We ran MACE-MPA-0 (machine-learned potential) on Ti6C3O2 in C2/m and found that its isotropic shear modulus μ (Hill approximation) is 124.4 GPa, its Young's modulus E in the Hill approximation is 311.3 GPa, its ν<sub>VRH</sub> is 0.252, its polycrystalline P-wave velocity is 8.756 km s⁻¹, its transverse elastic wave velocity in the polycrystal is 5.045 km s⁻¹ and its elastic Debye temperature θ<sub>D</sub> is 750.5 K.
When Fr3Bi in I4/mmm is calculated with LAK, the calculated E<sub>g</sub> is 0.00 eV.
When the (001) surface of HfZr2C3 in I4/mmm (13.9 Å film) is calculated with DFT (r2SCAN), the workfunction is 3.95 eV.
We ran EAM (force field) on the (100) surface of Pt4NiCu5 in C2/m (13.0 Å film) and found that its surface energy per unit area is 2.65 J/m².